Simulation summary

r²SCAN+rVV10 predicts that orthorhombic As$_6$BaLa$_7$S$_2$ (space group Pmmm, orthorhombic) has a magnetization M of 0.00 μB/atom.